Calculated properties

a 4-atom Mn cluster on bare β-Mo2N(001), lowest form found, unreacted with the surface | r²SCAN+rVV10 (remark: this method missed its lab check; rests on an intact structure that is metastable against reacting with the surface; the slab's magnetism may be an artefact; a cluster changed between flat and heaped in this method; its magnetic state differs between methods) | E_detach (one atom to an isolated adatom): 0.84 eV
gas-phase dissociative electron attachment e⁻ + Zr(vinyl)4 → Zr(vinyl)3⁻ (rearranged) + C2H3 | CCSD(T)//ωB97X-D3(BJ) (remark: not checked against measurements; a ground state's spin is unsure) | thermochemical threshold E_th(0 K): 2.71 eV
HfO2 in Pca21, F on O's site next to Y on Hf's site, charge +1, spin 1/2, on the O site with 3 Hf at a mean 2.10 Å, about C1 symmetry, nucleus: Hf with 7 O at 2.04 to 2.22 Å, 2.17 Å from the atom with the most spin | DFT-HSE06 (remark: the electron may be partly the host's own; the isotropic part lacks core polarization) | ¹⁷⁷Hf principal hyperfine coupling constant (smallest in magnitude): -18.9 MHz | principal component of A(¹⁷⁷Hf) with the second-largest magnitude: -20.3 MHz | ¹⁷⁷Hf A-tensor eigenvalue of largest magnitude: -21.7 MHz
the reaction 2 RuH2(PF3)4(g) + 3 SiCl4(g) + 4 H2(g) → Ru2Si3(s) + 8 PF3(g) + 12 HCl(g) | CCSD(T) with measured sublimation enthalpies and rev-vdW-DF2's formation energy of the solid | 298 K reaction enthalpy: 10.16 eV
glassy In₂O₃, O atom (bonded to 4 In; 3.96 Å from the defect) at an O vacancy (charge 0; the missing O was bonded to 4 In; nearest metals In at 1.7 Å, In at 2.0 Å, In at 2.3 Å, In at 2.7 Å and In at 3.4 Å) | DFT-r2SCAN (remark: not checked against measurements; a learned potential made the glass; with the core hole its sign may differ) | O 1s binding energy shift in the initial-state approximation, relative to the O mean in the pristine film: -0.25 eV | defect-induced initial-state shift in the O 1s binding energy of the same atom: 0.01 eV
Zn at the Mo(110)/α-quartz SiO₂(0001) coincidence interface with O-terminated SiO₂, most favorable segregation site, 1 solute per 1.19 nm², supercell with 17:6 surface cells, rotation angle 4.7°, in-plane strains in SiO₂ of -0.9% and -4.3% | DFT-r2SCAN (remark: an idealized interface, with no sites tried inside the SiO2; the partner has distorted) | shortest Zn-Mo distance from the solute: 2.57 Å | shortest Zn-O distance from the solute: 3.25 Å | Bader charge of the Zn solute: -0.10 e | V_Vor(Zn solute): 16.8 Å3
anatase TiO2 in I41/amd, F on O's site next to N on O's site, charge +1, spin 1/2, about Cs symmetry, nucleus: F with 3 Ti at 2.05 to 2.26 Å, part of the defect, 2.54 Å from the atom with the most spin | DFT-HSE06 (remark: this charge is never the stable one; in a test radical the isotropic part was over 25% off the all-electron value) | smallest-magnitude principal value of the ¹⁹F hyperfine tensor: -1.07 MHz | ¹⁹F principal hyperfine coupling constant (intermediate in magnitude): -8.59 MHz | largest-magnitude principal value of the ¹⁹F hyperfine tensor: -18.0 MHz | core contribution to the ¹⁹F Fermi-contact hyperfine coupling: -2.87 MHz
a-SiC:H with 42 at.% H (modeled as Si₄₀C₄₄H₆₀), reaction Si-C + H2S → Si-SH + H-C of one molecule with one Si-C bond, one 1.9 Å bond, chosen for its low-lying saddle point, between the attacked Si (bonded to 4 C) and the leaving C (bonded to 4 Si, at 84°, 104° and 136° to the bond) | r²SCAN+rVV10 (remark: this method missed its lab check on reaction energies; the glass is a bond-switching model) | ΔE_r with respect to the isolated gas molecule and the empty glass host (exothermic if < 0): 0.63 eV
reaction Si(OH)₃(OC(O)(CH₃)) + HF → CH₃COOH + SiF(OH)₃ in aqueous solution, undissociated species, c = 1 mol/L, pure H2O as implicit solvent only | ωB97M-V/SMD//B3LYP-D4 (remark: checked against only a few measurements; the continuum hydrates HF too weakly) | reaction free energy at 25 °C: -57.5 kJ mol⁻¹ | electronic reaction energy: -50.1 kJ mol⁻¹
beta-Si₃N₄ in P6₃/m, C–Hf complex (C_{Si}–Hf_{Si}), charge-state-specific ground-state geometry | DFT-r2SCAN (remark: its two charges lie on unlike sites or axes; not checked against measurements) | (0/+) thermodynamic transition level above the valence band edge: 0.19 eV | d(E_T − E_V)/dp, +1/0 level: -10 meV/GPa | pressure coefficient of the (+1/0) transition level relative to the conduction band, as depth below the CBM: 25 meV/GPa
clean MgO(100) slab, Al atom (bonded to 3 C, and to O of the surface) of intact adsorbed AlEt3, at a coverage of 0.71/nm² | r²SCAN+rVV10 | min. Al-C bond distance: 2.00 Å | longest Al–C bond length: 2.03 Å | Al(adsorbate)-O(surface) bond distance: 1.87 Å | height above the topmost non-hydrogen atom of the adsorbate-free surface: 2.1 Å
HfF₄(100) surface with one added formula unit of HfF₄, reaction Hf* + 4 F* + 2 Si(CH3)3(OCH3)(g) → HfF2(OCH3)2(g) + 2 SiF(CH3)3(g) at the added Hf atom (originally bonded to 6 F), lateral cell area of 1.52 nm² | HSE06-D3(BJ)//r²SCAN+rVV10 (remark: r2SCAN+rVV10 missed its lab check on which materials etch) | ΔE_rxn per atom removed (overall reaction): 1.39 eV
otherwise H-covered 3C-SiC(001)-2×1, reaction CH3* → CH3(g) (desorption of a radical) at a surface Si atom, a neighbouring Si bears H, 1.52 nm² cell | rev-vdW-DF2//r²SCAN+rVV10 (remark: not checked against measurements) | E_des: 3.52 eV
θ-Al2O3 in C2/m, Hf on Al's site next to N on O's site, charge -1, spin 1/2, on the Al site with 6 O at a mean 1.93 Å and the O site with 4 Al at a mean 1.93 Å, about Cs symmetry, nucleus: O with 3 Al at 1.78 to 1.83 Å, 3.2 Å from the atom with the most spin | DFT-HSE06 | ¹⁷O isotropic hyperfine coupling constant: -107 MHz | A_dip(¹⁷O) (A∥ = A_iso + 2A_dip): -9.71 MHz | oxygen-17 quadrupole coupling constant (QCC): 3.37 MHz | electric field gradient asymmetry parameter: 0.19 | Voronoi spin population of the atom: 0.081 electrons | spin-up minus spin-down s occupation in the atom's PAW sphere: 0.011 electrons
monoclinic Ga₂O₃, substitutional Re on the Ga site (Re_{Ga}), charge +1, spin 3/2, on the Ga site with 6 O at a mean 2.00 Å, about Cs symmetry, nucleus: Re with 6 O at 2.00 to 2.06 Å, part of the defect and with the most spin | PBEsol on HSE06 geometries (remark: transition-metal guests' couplings missed their lab check; the orbital term is left out, and may be large) | anisotropic ¹⁸⁷Re hyperfine constant b (A∥ = a + 2b): 8.77 MHz
(0001) surface of ruthenium with every fcc hollow occupied by one hydrogen atom, C atom (bonded to 3 H and Al; one of 2 alike) of intact adsorbed AlHMe2, at a coverage of 0.99/nm² | RPBE ΔSCF on r²SCAN+rVV10 geometries (remark: not checked against measurements; a bond of the surface opens) | core-level C 1s binding-energy shift (relative to C bonded to 3 H and Al in gaseous AlHMe2, after adding the adsorbate-free surface's work function): -1.91 eV
reaction Al(CH3)2Cl* → Al(CH3)2* + Cl* on Al-terminated RuAl(100) precovered with 2.5 Me-amd per nm², 1.61 nm² cell, Me-amd: N,N'-dimethylacetamidinate | rev-vdW-DF2 (remark: this method missed its lab check on clean surfaces' barriers; the saddle has no imaginary mode on a rigid slab; the layer rearranges into a higher form than its reference, and a lower one may exist; the clean surface's cell may differ in width) | transition-state destabilization relative to the clean surface, both energies referenced to the gas (positive = less stable): 0.18 eV
amorphous In-Ga-Zn-O (In:Ga:Zn = 1:4:1), Ga atom (bonded to 4 O; 2.36 Å from the defect) at interstitial H (charge -1; as a hydroxyl; nearest metals Zn at 2.4 Å, Ga at 2.4 Å, Ga at 2.4 Å, Ga at 2.5 Å and Ga at 2.7 Å) | DFT-r2SCAN (remark: not checked against measurements; a learned potential made the glass; metals trap two of the electrons, and in HSE06 such forms are almost never as stable as charge +1; includes a lasting rearrangement of the glass; without the cell's charged background, about 0.2 eV higher per unit of positive charge; with the core hole its sign may differ) | Ga 1s binding energy shift in the initial-state approximation, relative to the Ga mean in the pristine film: 0.56 eV | defect-induced initial-state shift in the Ga 1s binding energy of the same atom: 0.21 eV
zinc-blende BN, C–vacancy complex (C_{B}–Vac_{B}), charge -1, spin 1/2, about Cs symmetry, nucleus: N with 3 B at 1.47 to 1.48 Å, 2.75 Å from the atom with the most spin, mean of 2 alike | r²SCAN on HSE06 geometries (remark: in a test radical the isotropic part was over 25% off the all-electron value) | a_iso(¹⁴N): 13.3 MHz | ¹⁴N anisotropic hyperfine constant b (A∥ = a + 2b): 5.71 MHz
polar orthorhombic (Pca21) ZrO2 with Sr on 6.25% of the cation sites and W on 6.25% of the cation sites, stress-free, one quasi-random Zr28Sr2W2O64 cell | DFT-HSE06 (remark: not checked against measurements; uncertain, as one strain is very soft) | K_VRH: 159 GPa | Hill-averaged shear modulus: 83 GPa
the gas-phase protolysis In(OH)2F + H2O → In(OH)3 + HF | ωB97X-D3(BJ) | length of the new indium–oxygen bond in the first reaction product: 1.97 Å | MBO(In–O) for the new bond in the first product: 1.04 | Hirshfeld charge of In in the first product: 0.83 e | H–F internuclear separation for the new bond in the second-listed product: 0.93 Å | Mayer bond index for the H-F bond formed in the second product: 0.97
In-substituted GaN in the layered hexagonal phase, kept flat, with In at 16.7% cation-site occupancy, epitaxial constraint: wurtzite-phase (0001), biaxial strain -1%, single quasirandom configuration, Ga₄₀In₈N₄₈ | r²SCAN+rVV10 (remark: not checked against measurements) | energy above the wurtzite film: 601.8 meV per formula unit
H interstitial in an amorphous In-W mixed oxide (In:W = 5:1 by moles of metal), H attached to In (1.96 Å) and a second In (2.04 Å), 2.68 Å from the closest O, charge state q = -1 | DFT-r2SCAN (remark: a learned potential made the glass; this method's wavenumbers just missed their lab check) | maximum harmonic vibrational wavenumber of H: 1208 cm^-1 | QTAIM charge of H: -0.44 e
Al₃Ni₂ in P3̄m1, dissolved Zn, chemical potentials bounded by the elemental phases or spontaneous vacancy formation, competing compounds not considered | optB86b-vdW on r²SCAN geometries (remark: the same calculation in r2SCAN missed its lab check; this route is in doubt) | Q (V_Ni mechanism, equilibrium, Ni-rich, from the most stable site): 6.24 eV | activation energy for Al-vacancy-mediated diffusion at equilibrium under Ni-rich conditions, referenced to the most stable site: 2.55 eV | activation energy for Ni-vacancy-mediated diffusion at equilibrium under Al-rich conditions, referenced to the most stable site: 3.03 eV | Q (V_Al mechanism, equilibrium, Al-rich, from the most stable site): 4.49 eV
reaction SiH(OSiH₃)(SiH₃)-SiH₃ + NH₂O⁻ (Si-Si cleavage, aqueous, Si native oxide cluster model), with 3 extra explicit water molecules and 1 M etchant, via an associative route | ωB97M-V/C-PCM//B3LYP-D4 (remark: this method missed its lab check) | Δ‡G at 25 °C (greatest increase from the reactants or any preceding local minimum): 48.2 kJ mol⁻¹ | log10 k (Eyring, per bond, k in s⁻¹, 25 °C, 1 M etchant): 4.4
amorphous In-Ga-Zn-O (In:Ga:Zn = 3:1:1), O atom (bonded to 3 In and 1 Zn; 2.74 Å from the defect) at an O vacancy (charge 0; the missing O was bonded to 2 In, 1 Ga and 1 Zn; nearest metals Ga at 1.4 Å, In at 2.0 Å, In at 2.2 Å, Zn at 2.6 Å and Ga at 3.2 Å) | LAK on r²SCAN geometries (remark: such values missed their lab check; a learned potential made the glass; it may ionize in a larger cell) | ¹⁷O C_Q: 2.83 MHz
transition state of the gas-phase silylation Ru(C2H5)Cp(CO)2 + SiH2Cl2 → Ru(SiHCl2)Cp(CO)2 + C2H6, on the singlet surface | ωB97X-D3(BJ) | Ru···C separation in the bond undergoing cleavage: 2.18 Å | Mayer bond order for the Ru-C bond being cleaved: 0.85 | H···Si separation in the bond undergoing cleavage: 1.79 Å | Mayer bond order for the H-Si bond being cleaved: 0.32 | Ru···Si separation in the nascent bond: 2.35 Å | Mayer bond order of the forming Ru-Si bond: 0.78
the reaction Rh(CH2CHCHCH2)(Cp)* + O* → Rh(CH2CHCHCH2)* + cyclo[CH(O)CHCHCHCH]* on Rh(211) | rev-vdW-DF2 (remark: this method missed its lab check; the path may rise further; a much lower path may exist; only an estimate, as no saddle converged) | activation energy relative to the separately adsorbed reactants: 2.82 eV
In-Zn-O in the amorphous phase (In:Zn at. ratio 2:1), In atom (neighbours O at 2.16, 2.23, 2.23, 2.27 and 2.31 Å; H at 1.86 Å; nearest metal Zn at 3.19 Å; 1.86 Å from the defect) at an O vacancy holding two H (charge +2; as one H on metal and a hydroxyl; the missing O was bonded to 2 In and 2 Zn; nearest metals Zn at 2.2 Å, In at 2.2 Å, Zn at 2.3 Å, In at 2.6 Å and In at 2.9 Å) | HSE06 ΔSCF on r²SCAN geometries (remark: not checked against measurements; a learned potential made the glass; includes a lasting rearrangement of the glass; without the cell's charged background, about 0.2 eV higher per unit of positive charge) | In 3d BE shift vs. mean In BE of the defect-free film: -0.17 eV
MoN in Pnma, S trapped at a vacancy of N, S coordination: 6 Mo + 6 N, vacancy E_f included, S ref.: H₂S with H₂ evolved, N ref.: pure element | PBEsol on rescaled r²SCAN geometries (remark: not checked against measurements; the defect's cell may have distorted, which slightly raises its energy) | heat of solution without zero-point correction: 2.55 eV | E_sol incl. r2SCAN ZPE: 2.50 eV
In-Ga-O in the amorphous phase (In:Ga at. ratio 1:1), metal with a share of the trapped electrons at interstitial H (charge -1; with two electrons trapped on metals) | LAK on r²SCAN geometries (remark: such values missed their lab check, which had only other elements; a learned potential made the glass; some sites may ionize in a larger cell; some sites aren't minima in HSE06; most sites include a lasting rearrangement of the glass; most sites are probably less stable than at charge +1) | average absolute ¹¹⁵In quadrupole coupling constant C_Q for the 11 sites where In is bonded to 5 O: 276 MHz
clean (2 × 1) Si(001) surface, band of the antisymmetric B-H stretch of BH2 bonded to C and Si (one mode per cell) at the reacting site after the step BH3(g) → BH2* + H* (at the two atoms of one dimer (bare Si and bare C)), lateral cell size 2.4 nm² | r²SCAN+rVV10 (remark: not checked against measurements; the product may have lower forms) | infrared intensity I_⊥ (per cell, field perpendicular to the surface plane): 0.0 km/mol